{"formula": "intermetallic Ca3Ag2Al7", "sg": "R-3m, no. 166", "case": "Cd_{Ag}, substitution level 1/8", "xc": "DFT (r2SCAN)", "density of states within about 0.4 eV of the Fermi energy [states/eV per atom]": 0.356}
{"formula": "Ge2N2S", "sg": "Cmc2_1, no. 36", "xc": "DFT (PBEsol)", "E_form [eV per atom]": -0.2}
{"formula": "Pd20Te7", "sg": "R-3", "case": "N substituting for Te (12-fold site), 1 in 7", "xc": "r2SCAN+D3(BJ)-ATM", "substitutional energy [eV]": 4.4}
{"formula": "intermetallic Ba2SrAu", "sg": "P4/mmm, no. 123", "case": "neutral V_{Au}, 32-atom supercell, elemental reference states", "xc": "hybrid DFT (HSE06)", "remark": "doubtful: it includes the strain energy of another functional's geometry", "defect formation energy [eV]": 1.6}